DFT results

Eu2 O2 S1 (P-3m1, #164) | DFT-r2SCAN | magnetic moment 2.40 Bohr magnetons per atom
Ca1 Sr1 Zn1 (P4/nmm, #129) | DFT-r2SCAN (remark: without LO-TO splitting) | highest optical phonon frequency at Γ 211 cm^-1